Calculated properties

| compound | space group | system | theory | remark | result |
|---|---|---|---|---|---|
| GaAlAs2 (P-4m2) doped with magnesium to 3.4×10²⁰ cm⁻³ (3.12% of the aluminum sites) | - | neutral dopants arranged periodically in an ordered alloy, fixed undoped r2SCAN cell, without spin-orbit interaction | TASK on r²SCAN geometries | not checked against measurements | number of free holes per dopant 1 |
| hexagonal molybdenum(IV) telluride | - | Mo-site Be (BeMo) | HSE06 | - | transition level above valence band (-1/-2) 0.89 eV; transition level below conduction band (-1/-2) 0.32 eV |
| gaseous Zn(tBu) | - | name: (tert-butyl)zinc | binary-encounter-Bethe (BEB) theory on G0W0 levels//ωB97X-D3(BJ) | not checked against measurements | total electron-impact ionization cross section at 50 eV 14.6 Å²; total electron-impact ionization cross section at 70 eV 15.3 Å²; total electron-impact ionization cross section at 100 eV 14.9 Å²; total electron-impact ionization cross section at 200 eV 12.2 Å²; total electron-impact ionization cross section at 500 eV 7.48 Å²; total electron-impact ionization cross section at 1000 eV 4.67 Å² |
| Ru(0001), with a quarter layer of O in hcp hollows (2×2) | - | W atom (bonded to O and 4 Cl, and to O of the surface) of intact adsorbed WOCl4, coverage 0.99 per nm² | PBEsol ΔSCF on r²SCAN+rVV10 geometries | its lab check passed, but had no case like this; its calibration, in a metal, may not carry over; at best metastable, as a reacted form is lower; less sure for a transition metal in a compound | core-level W 4f7/2 binding energy (from the Fermi level, calibrated to one measured line) 33.12 eV |
| α-cristobalite SiO2(101) with 4.9 single silanols per nm² | - | C atom (in C7H9Mn; bonded to H, 2 C and Mn; one of 4 alike) of the adsorbed product of the step O-H* + Mn(EtCp)2 → O-Mn(EtCp)* + EtCpH, coverage 0.61 per nm² | PBEsol ΔSCF on r²SCAN+rVV10 geometries | its lab check passed, but had no case like this; the product may have lower forms | core-level C 1s binding energy (from the vacuum level of the adsorbate-free surface, calibrated to one measured line) 289.53 eV |
| V_O + N near the interface of a-SiO2 on a-InGaZnO4 | - | in the amorphous InGaZnO4, 0.8 Å away from interface 1 | HSE06 | one site in one model; a lower structure may be missing; includes a wider rearrangement of the stack; an unsure charge correction; not checked against measurements | binding energy (positive if bound) relative to a free N atom (Fermi level at the VBM of amorphous InGaZnO4) 10.07 eV; binding energy (positive if bound) relative to a free N atom (Fermi level at mid-gap of amorphous InGaZnO4) 6.14 eV |
| Cl adatom on I-precovered, Al-terminated Al3Ta(110) (2.9 I/nm²) | - | supercell area of 1.4 nm² | rev-vdW-DF2 | this method missed its lab check on clean surfaces | adsorption energy (negative if bound) -3.69 eV; change in adsorption energy from the clean surface (positive if weaker) 0.21 eV |
| wurtzite zinc monoxide | P63mc | Ga–vacancy complex (GaZn–VO), N↑ − N↓ equivalent to 1 μB at q = +2 and 0 μB at q = +1 | r2SCAN | one charge is never the lowest (negative U); the pair isn't bound at some charges; one charge would lose its carrier to a band; this method missed its lab check | transition level above valence band (+2/+1) -0.04 eV; transition level below conduction band (+2/+1) 1.30 eV |